Computed values

NbCr3C4 (Pm-3m, cubic), -2% isotropic strain within the (001) plane by SCAN+rVV10 → near-Fermi-level density of states (DOS, window half-width ≈ 0.2 eV) 0.540 states/eV per atom, spin polarisation near the Fermi level 73.68 %, maximum atom-resolved spin moment 2.327 Bohr magnetons
GeSe2 (P3_121, trigonal) by MS2 → volume 27.0 A^3/atom
Co2PdSi2 (P4/mbm, tetragonal), +1.2% isotropic strain within the (100) plane by r2SCAN → lattice parameter c 2.657 Å, D_calc 7.963 g/cm3, mean nearest-neighbour distance 2.371 Å, shortest Si–X distance (X in the first shell) 2.338 Å, longest center-to-vertex distance in the Si coordination polyhedron 2.822 Å, ε⊥ (normal to the (100) plane) -0.999 %
NiAgPt5 (R3m, rhombohedral) by EAM (force field) → Hill-averaged shear modulus GH 59.31 GPa, modulus of elasticity (Hill average) 163.0 GPa, elastic constant C11 320.4 GPa, elastic constant C12 185.7 GPa, elastic constant C13 162.6 GPa, elastic constant C33 291.9 GPa
Ti2Se (P63/mmc) by WC+SOC → near-Fermi-level density of states (DOS, window half-width ≈ 0.2 eV) 0.670 states/eV per atom
BAlN2 (Pca21), +3% biaxial strain in the (001) plane by PBEsol → hole conductivity effective mass (directional harmonic mean) 0.686 m_e, energy difference ΔE with respect to the unstrained lattice 23.66 meV per atom, average in-plane stress (tensile positive) 15.50 GPa
WMo3S6Se2 (Imm2), at 2 GPa by r2SCAN+D3(BJ) → hole conductivity effective mass (directional harmonic mean) 0.687 m_e
K3Tl2Br5 (I4/mmm, tetragonal) by rSCAN (remark: doubtful: it includes the strain energy of another functional's geometry) → ΔEf -1.65 eV atom⁻¹